Calculated properties

Compound & Symmetry & Theory & Result \\
\hline
BRh$_{6}$Ti$_{2}$ & Fm-3m, #225 & r²SCAN & formation energy -0.7 eV/atom \\
CaLaCu & Cmcm & vdW-DF-cx & density of states within about 0.2 eV of the Fermi level 1.090 states/eV per atom \\
ordered Zr$_{2}$In$_{0.5}$Al$_{0.5}$ & P-6m2, #187 & LAK & volume 22 Å³/atom \\
Ag$_{2}$Cl$_{6}$InK & R-3, #148 & WC & computed band gap 2.3 eV \\